First-principles data

Task: estimate the r2SCAN meta-GGA result for NpRu2Si2 in I4/mmm.
Answer: Fermi-level DOS projected onto Np 6d orbitals (per eV per Np atom) 0.46, Fermi-level DOS projected onto Np 5f orbitals (per eV per Np atom) 0.50, Fermi-level DOS projected onto Ru 4d orbitals (per eV per Ru atom) 0.45 and Fermi-level DOS projected onto Si 3p orbitals (per eV per Si atom) 0.21

Q: What does r2SCAN meta-GGA give for Ca<sub>2</sub>Ge<sub>3</sub> in Cmcm?
A: The hyperbolic bandwidth is 0.00 eV and the ⟨ε<sub>2</sub>^inter⟩ (800–2500 nm) is 20.

Task: estimate the r2SCAN meta-GGA result for Nb<sub>3</sub>PTe<sub>3</sub> in P6<sub>3</sub>/m.
Answer: ΔE<sub>f</sub> -0.71 eV/atom

Q: What does r2SCAN meta-GGA give for the 119Sn Mössbauer spectrum of AlAu<sub>4</sub>Li<sub>2</sub>Sn in R-3m?
A: The δ(Sn) relative to CaSnO<sub>3</sub> or SnO<sub>2</sub> is 2.01 mm/s, the QS(Sn) is -0.36 mm/s, the electric field gradient (EFG) V<sub>zz</sub> at tin nuclei is 4.31 ×10²¹ V/m² and the η<sub>Q</sub>(Sn) is 0.00.